Calculated properties

Formula & Space group & Method & Result \\
\hline
La3Mg & Imm2 & DFT-r2SCAN & volume 34.2 Å³/atom \\
hexagonal La3Y2Sn3 & P63/mcm & DFT-r2SCAN & site moments (La) 0.21 μB; site moments (Y) 0.25 μB; site moments (Sn) -0.06 μB \\
triclinic Y6CoI10 & P-1 & r2SCAN+rVV10 shifted to the HSE06 gap & refractive index at 589 nm (at 6° from a) 2.07; refractive index at 589 nm (at 21° from b) 2.46; refractive index at 589 nm (at 34° from c) 2.54 \\
rhombohedral YPd4CuIn2 & R-3m & DFT-r2SCAN & computed band gap 0.00 eV \\
NaZnPOS3 & P1 & DFT-r2SCAN & electron density of states mass 1.6 m_e; effective density of conduction states at 300 K 4.9e+19 per cm³; distance to the next conduction band 0.67 eV; hole mass 1.8 m_e; hole density of states mass 4.1 m_e; effective density of valence states at 300 K 2.1e+20 per cm³ \\
orthorhombic NiPdO3 & Imm2 & r2SCAN+U & volume 11.0 Å³/atom \\
orthorhombic Pd3BiSb2 & Cmcm & DFT-r2SCAN & colour CIELAB (L*) 87; colour CIELAB (a*) 0.00; colour CIELAB (b*) 9; colour CIELAB (C*) 9 \\
tetragonal BaMgAuSn2 & I-4m2 & DFT-r2SCAN & unscreened plasma energy of free electrons 4.11 eV; least unscreened plasma energy over polarisations 3.78 eV; lowest plasmon 11.60 eV; sunlight absorbed by an opaque piece 50 %; daylight through a 10 nm film 27 %; width of hyperbolic range 0.00 eV \\